DFT results

## clean RuO<sub>2</sub>(110) surface, reaction aniline → C6H6N* + H* (by C-H scission), A = 1.18 nm² per cell
r2SCAN+rVV10 results
remark: r2SCAN+rVV10's magnetism here may be an artefact
length of the new H-O bond in the product: 0.97 Å

## amorphous TiO<sub>2</sub> film surface with an areal OH density of 4.1/nm², reaction C2H5O* → C2H4 + O* + H* at a full inhibitor layer of ethanol (bound by EtOH + OH* → C2H5O* + H2O; 4.1 per nm²), A = 1.46 nm² per cell
r2SCAN+rVV10 results
remark: one patch of a glass that a learned potential made
length of the new H-O bond in the product: 0.97 Å

## Si(100)-(2×1), with one H on each dimer atom, carrying the product of MoO2Br2 → MoOBr2(H)* + O* (with what it took from the surface in brackets), reaction MoHOBr2* + H2 → MoH2Br2(OH)*, 1.18 nm² cell
r2SCAN+rVV10 results
length of the new H-O bond in the product: 0.96 Å
length of the new Mo-H bond in the product: 1.66 Å

## OH-terminated a-SiO<sub>2</sub> (4.1 groups/nm²) following O–H* + Ru(tmm)(CO)<sub>3</sub>(g) → O–Ru(CO)<sub>3</sub>(tmm·H)*, reaction Ru(CO)3(tmm·H)* + H2 → RuH(CO)3(tmm·H)* + H* (with that H on an atom that held the fragment), A = 1.45 nm² per cell
r2SCAN+rVV10 results
remark: a product has no bond to the surface, and might desorb; one patch of a glass that a learned potential made; other bonds change too; the slab has a lower form
length of the new H-O bond in the product: 0.98 Å
length of the new Ru-H bond in the product: 1.65 Å